Simulation summary

PbLaSbO₆ (P312, no. 149), under 10 GPa / HSE / calculated band gap 4.01 eV
Hg₂OTe (Cm, no. 8) / DFT-LDA (remark: doubtful: it includes the strain energy of another functional's geometry) / formation energy -0.21 eV atom⁻¹
Nb₃N₅ (Cmcm, no. 63) / HLE16 / calculated band gap 0.78 eV
CdMn₃N (Pm3̄m, no. 221) / HSE (remark: not the ground state) / density of electronic states g(E) within roughly 0.2 eV on either side of the Fermi level 0.206 states/eV per atom / spin polarization near EF 68.47 % / modulus of rigidity (Hill average) 61.35 GPa / Young's modulus E in the Hill approximation 151.9 GPa / elastic stiffness coefficient c11 159.5 GPa / elastic stiffness coefficient c12 65.34 GPa